{"formula": "As3 P1 Se4 Y8", "sg": "R-3m, rhombohedral", "xc": "r²SCAN", "stiffness coefficient c11 [GPa]": 152, "stiffness coefficient c12 [GPa]": 41.1, "stiffness coefficient c13 [GPa]": 55.0, "stiffness coefficient c33 [GPa]": 129, "stiffness coefficient c44 [GPa]": 68.3, "stiffness coefficient c14 [GPa]": -21.1}